Formula & Case & Theory & Remark & Surface stress component parallel to the 5.27 Å lattice vector (positive = tensile) [N/m] & Surface stress perpendicular to the 5.27 Å cell edge (tensile positive) [N/m] & Magnitude of the surface shear stress along the 5.27 Å cell edge [N/m] \\
\hline
a free-standing (110) film of 8 cation layers cut from monoclinic (P21/c) Hf0.5Zr0.5O2 & Hf and Zr in alternate planes, with 3 H2O taken up on each face per 38 Å² cell & r2SCAN+rVV10 & not checked against measurements & 0.81 & 0.26 & 0.43 \\
free-standing (011) slab of polar orthorhombic (Pca21) ZrO₂ with 8 cation layers & c-axis polarization, 38 Å² cell, 1 H₂O added to each surface, 1 H⁺ relocated from the positively poled to the negatively poled surface & r2SCAN+rVV10 & not checked against measurements & -0.34 & 1.96 & 0.21 \\